Calculated properties

According to r2SCAN, SrTi4As6O24 (No. 148) has a static dielectric constant of 17.
At the r2SCAN level, PrBS3 (Pna21) shows a nearest neighbours (B–S) of 1.80 Å and a nearest neighbours (Pr–S) of 2.90 Å.
According to r2SCAN, MoSrO4 (No. 63) (at T = 300 K) has a frequency below which heat is carried (50%) of 52 cm-1 and a frequency below which heat is carried (90%) of 127 cm-1.
According to HSE06, LiAlAs2O7 (C2) has an electronic permittivity of 2.98, a refractive index of 1.73, a birefringence of 0.019, a reflectance below the gap of 0.071 and an electronic polarisability of 11.3 Å³ per formula unit.
According to r2SCAN and HSE06, RhGdSr3O6 (No. 167) has an electronic permittivity of 4.17, an ionic permittivity of 9.50, a refractive index of 2.04, a birefringence of 0.178, a reflectance below the gap of 0.117 and an electronic polarisability of 19.4 Å³ per formula unit.
According to r2SCAN, NdVO4 (I41/amd) has a highest polar longitudinal frequency of 955 cm-1.
At the r2SCAN level, BaGeB2Se6 (No. 1) shows an electronic permittivity of 6.81, an ionic permittivity of 4.85, a refractive index of 2.61, a birefringence of 0.180, a reflectance below the gap of 0.199 and an electronic polarisability of 36.8 Å³ per formula unit.
According to r2SCAN, SrZn(SO4)2 (R-3) (at 300 K) has a lattice thermal conductivity of 1.9 W/(m K), an isotopically pure lattice thermal conductivity of 1.9 W/(m K), a lattice thermal conductivity in 100 nm grains of 1.7 W/(m K), a lattice thermal diffusivity of 0.81 mm²/s, an isochoric heat capacity of 2.35 MJ/(m³ K) and a heat capacity weighted anharmonic linewidth percent of frequency of 3.9.